rev-vdW-DF2 predicts that HCOOH on ruthenium(10-15) with a chd precoverage of 1.2 per nm² (1.69 nm² cell, chd: 1,3-cyclohexadiene) has a minimum bond length from adsorbed-species oxygen to surface ruthenium of 2.00 Å, a minimum bond length from adsorbed-species carbon to surface ruthenium of 2.12 Å, a maximum O–C bond distance in the adsorbate of 1.44 Å, a d(C–H) in the adsorbate of 1.10 Å and a d(O–H) in the adsorbate of 0.99 Å.